Calculated properties

1. (111) face of bare iridium, ordered monolayer of the carboxylic acid C12H25NO2 (R-COOH → RCOO* + ½ H2, R = 11-aminoundecyl), coverage 3.93 molecules nm⁻², 1 per surface cell: rev-vdW-DF2 (remark: not checked against measurements) work function of the uncoated surface 5.78 eV
2. (110) face of bare molybdenum, ordered monolayer of the thiol C6HF5S (R-SH → RS* + ½ H2, R = pentafluorophenyl), coverage 3.58 molecules nm⁻², 2 per surface cell: optB88-vdW on rev-vdW-DF2 geometries (remark: not checked against measurements; noisy by about 0.05 eV) work function of the uncoated surface 4.86 eV
3. (0001) face of bare rhenium, ordered monolayer of the thiol C4H10S (R-SH → RS* + ½ H2, R = butyl), coverage 5.08 molecules nm⁻², 1 per surface cell: optB88-vdW on rev-vdW-DF2 geometries (remark: not checked against measurements; noisy by about 0.05 eV) work function of the uncoated surface 5.25 eV
4. clean (100) facet of ZrN, ordered monolayer of the amine C18H39N (R-NH2 → RNH2*, R = octadecyl), coverage 4.77 molecules nm⁻², 1 per surface cell: optB88-vdW on rev-vdW-DF2 geometries (remark: not checked against measurements; noisy by about 0.05 eV) work function of the uncoated surface 2.71 eV
5. (0001) face of bare titanium, ordered monolayer of the phosphonic acid C8H19O3P (R-PO(OH)2 → RPO3H* + ½ H2, R = octyl), coverage 3.37 molecules nm⁻², 1 per surface cell: r2SCAN+rVV10 on rev-vdW-DF2 geometries (remark: not checked against measurements; r2SCAN+rVV10's magnetism here may be an artefact) work function of the uncoated surface 4.62 eV
6. bare Al(111), ordered monolayer of the thiol C18H38S (R-SH → RS* + ½ H2, R = octadecyl), 3.63 molecules per nm², 1 per cell: BEEF-vdW on rev-vdW-DF2 geometries (remark: not checked against measurements) work function of the uncoated surface 4.29 eV
7. (111) face of bare nickel, ordered monolayer of the alcohol C4H10O (R-OH → RO* + ½ H2, R = butyl), coverage 3.85 molecules nm⁻², 1 per surface cell: optB88-vdW on rev-vdW-DF2 geometries (remark: not checked against measurements; noisy by about 0.05 eV) work function of the uncoated surface 5.39 eV
8. (111) face of bare platinum, ordered monolayer of the amine C8H19N (R-NH2 → RNH2*, R = octyl), coverage 3.75 molecules nm⁻², 1 per surface cell: optB88-vdW on rev-vdW-DF2 geometries (remark: not checked against measurements; noisy by about 0.05 eV) work function of the uncoated surface 6.00 eV